First-principles data

r2SCAN on r2SCAN+rVV10 geometries run on OH-terminated α-cristobalite SiO2(101) bearing 4.9 single Si–OH groups per square nanometer, C atom (in C4H10GaO3; bonded to 2 H, C and Ga) of the adsorbed product of the step O-GaEt2* + O3 → O-GaEt(OOOEt)* (earlier: GaEt3 binds at O-H and loses Et as C2H6), adsorbed at an areal density of 0.61/nm² (remark: the product may have lower forms) finished: Bader effective charge of carbon in the ground state = -0.34 e, QTAIM charge of C in the presence of the core hole, including the hole's charge = -1.17 e, Bader electrons gained by the adsorbate upon core-hole creation (overestimates the charge transfer) = 0.14